Calculated properties

r2SCAN+rVV10 gives RbPS2Cl2 (space group C2/c, no. 15) a density of 2.46 g/cm³, an energy above competing phases of 58 meV/atom and a cohesive energy of 3.19 eV/atom. r2SCAN+rVV10 predicts that VLiCs2O4 (space group Cmc2_1, no. 36) has a density of 4.38 g/cm³, an energy above competing phases of -27 meV/atom and a cohesive energy of 4.93 eV/atom. r2SCAN gives Ga2CaSiO6 (space group P2_1, no. 4) a density of 3.62 g/cm³, an energy above competing phases of 105 meV/atom and a cohesive energy of 5.54 eV/atom. r2SCAN predicts that GaMoScC (space group P6_3mc, no. 186) has a density of 6.39 g/cm³, an energy above competing phases of 54 meV/atom, a cohesive energy of 5.52 eV/atom and a states at Fermi level of 0.43 per eV per atom. r2SCAN+rVV10 gives PdNa2P2O7 (space group Imm2, no. 44) a density of 3.68 g/cm³, an energy above competing phases of 92 meV/atom and a cohesive energy of 4.86 eV/atom. Experiment gives SrTeO3 (phase not stated) a density of 4.82 g/cm³. BEEF-vdW predicts that SrTeO3 (space group Ama2) has a density of 4.96 g/cm³. r2SCAN+rVV10 gives Ga3PTe3 (space group Pc, no. 7) a density of 5.43 g/cm³, an energy above competing phases of 34 meV/atom and a cohesive energy of 3.27 eV/atom. r2SCAN gives LiNaI2 (space group Pmn2_1, no. 31) a density of 3.20 g/cm³, an energy above competing phases of 43 meV/atom and a cohesive energy of 2.69 eV/atom. rev-vdW-DF2 gives Zn2NaRbP2 (space group Pmma, no. 51) a density of 3.53 g/cm³ and an energy above competing phases of 39 meV/atom. r2SCAN+rVV10 predicts that Zn2CaP2 (space group P-3m1, no. 164) has a density of 4.11 g/cm³, an energy above competing phases of -105 meV/atom and a cohesive energy of 3.38 eV/atom. r2SCAN predicts that Y2O2Te (space group I4/mmm) has a density of 5.84 g/cm³, an energy above competing phases of -108 meV/atom and a cohesive energy of 6.49 eV/atom. r2SCAN+rVV10 predicts that CeCl2F6 (space group Imm2, no. 44) has a density of 3.69 g/cm³, an energy above competing phases of 122 meV/atom and a cohesive energy of 3.71 eV/atom. r2SCAN+rVV10 gives YPb2TlTe4 (space group P2/m, no. 10) a density of 7.50 g/cm³ and a cohesive energy of 3.67 eV/atom. r2SCAN predicts that Li3KCs2Sb2 (space group R3m, no. 160) has a density of 3.13 g/cm³, an energy above competing phases of 45 meV/atom and a cohesive energy of 2.13 eV/atom. r2SCAN predicts that ZnRb2SiTe4 (space group I-42m, no. 121) has a density of 4.68 g/cm³, an energy above competing phases of 7 meV/atom and a cohesive energy of 2.84 eV/atom. r2SCAN gives AuBaSi (space group P2_13, no. 198) a density of 7.57 g/cm³, an energy above competing phases of 13 meV/atom, a cohesive energy of 4.07 eV/atom and a states at Fermi level of 0.34 per eV per atom. r2SCAN+rVV10 gives Li2Si6O13 (space group Aem2, no. 39) a density of 2.47 g/cm³, an energy above competing phases of 22 meV/atom and a cohesive energy of 6.24 eV/atom. When LiI (Fm-3m) is measured, the density is 4.06 g/cm³ (activated scintillator) and the cohesive energy is 130 kcal/mol (heat of vaporization). r2SCAN gives LiI (space group P6_3mc, no. 186) a density of 3.37 g/cm³, an energy above competing phases of -951 meV/atom and a cohesive energy of 2.81 eV/atom. r2SCAN predicts that IrNiNa2H6 (space group Fm-3m, no. 225) has a density of 5.95 g/cm³, a cohesive energy of 3.07 eV/atom and a states at Fermi level of 0.129 per eV per atom. r2SCAN+rVV10 predicts that MoNbSi4 (space group P4/mmm, no. 123) has a density of 6.00 g/cm³, an energy above competing phases of 62 meV/atom, a cohesive energy of 5.81 eV/atom and a states at Fermi level of 0.21 per eV per atom. In the lab, Fe3O7P (R3m) shows a density of 4.06 g/cm³ (single crystal, 298 K, X-ray diffraction). r2SCAN+U predicts that grattarolaite (Fe3O7P) has a density of 4.03 g/cm³ and an energy above competing phases of 6 meV/atom. r2SCAN+rVV10 gives La2BaGeF4 (space group R-3m, no. 166) a density of 5.54 g/cm³, an energy above competing phases of 75 meV/atom and a cohesive energy of 5.61 eV/atom. optB86b-vdW gives (NO2)PF6 (space group C2/m) a density of 2.59 g/cm³ and an energy above competing phases of -69 meV/atom. r2SCAN gives CuBe3 (space group Pm-3n) a density of 4.20 g/cm³, an energy above competing phases of 144 meV/atom and a states at Fermi level of 0.22 per eV per atom. r2SCAN gives BiGeSbO6 (space group P312) a density of 7.23 g/cm³, an energy above competing phases of 4 meV/atom and a cohesive energy of 4.47 eV/atom. In the lab, FeSb2 (loellingite, Pnnm) shows a density of 8.16 g/cm³ (298 K). r2SCAN gives FeSb2 (space group Pnnm, no. 58) (treated as non-magnetic) a density of 8.36 g/cm³ and a cohesive energy of 3.12 eV/atom. r2SCAN gives CdPd2LuSb2 (space group P-4m2, no. 115) a density of 9.17 g/cm³, an energy above competing phases of 32 meV/atom, a cohesive energy of 3.86 eV/atom and a states at Fermi level of 0.32 per eV per atom. Experimentally, TeO2 (P41212) has a cohesive energy of 3.57 eV per atom (heats of formation). Experimentally, TeO2 (paratellurite, P41212) has a density of 6 g/cm³ (293 K). r2SCAN+rVV10 predicts that TeO2 (space group P2_12_12_1, no. 19) has a density of 5.84 g/cm³, an energy above competing phases of 5 meV/atom and a cohesive energy of 3.85 eV/atom. r2SCAN gives Mg3N (space group P63/mmc) a density of 2.13 g/cm³, an energy above competing phases of 87 meV/atom, a cohesive energy of 2.97 eV/atom and a states at Fermi level of 0.23 per eV per atom. r2SCAN predicts that RhP (space group Pnma, no. 62) has a density of 7.98 g/cm³, a cohesive energy of 5.10 eV/atom and a states at Fermi level of 0.408 per eV per atom. r2SCAN gives NiYSi2 (space group Cmcm, no. 63) a density of 5.24 g/cm³, an energy above competing phases of -30 meV/atom, a cohesive energy of 5.40 eV/atom and a states at Fermi level of 0.34 per eV per atom. In the lab, MgS (Fm-3m) shows a cohesive energy of 739 kJ/mol (heats of formation). In the lab, MgS (cubic, Fm-3m) shows a density of 2.68 g/cm³ (298 K). r2SCAN gives MgS (space group F-43m, no. 216) a density of 2.07 g/cm³, an energy above competing phases of 29 meV/atom and a cohesive energy of 3.97 eV/atom.